r²SCAN gives Sn substituting for Sb in Na3SbO4 (space group P-43n) (1 in 4) a substitution energy E_sub of 2.5 eV. r²SCAN gives a Heusler Ru2TiSn(110) slab (space group No. 225) (film thickness 4.4 Å) (remark: doubtful) an average DOS within approximately ±0.2 eV of the Fermi level of 0.730 states/eV per atom. PBEsol predicts that Sb4Se3Te3 (space group No. 12) has a frequency of the lowest Γ-point optical mode (negative values denote imaginary frequencies) of 34.89 1/cm. PBE predicts that a MoCoSi(110) slab (space group No. 216) (film thickness 5.9 Å) has an average DOS within approximately ±0.2 eV of the Fermi level of 0.617 states/eV per atom.